[RPBE] Pd3S2 (space group No. 155), (10-14) slab: E_surf = 0.32 J m-2
[r2SCAN] LiNi3O4 (space group Pm-3m): maximum local magnetic moment = 1.43 μB, net magnetization = 0.00 T, magnitude of the spin polarization at the Fermi level = 0.00 %, energy change from FM to the most stable non-FM ordering = -25 meV per magnetic atom
[r2SCAN+U+rVV10] CuNO3 (space group No. 9), (201) slab (remark: may be polar): E_surf = 0.73 J m-2
[r2SCAN+rVV10] Sr2HfSe4 (space group No. 61): formation enthalpy = -1.95 eV/atom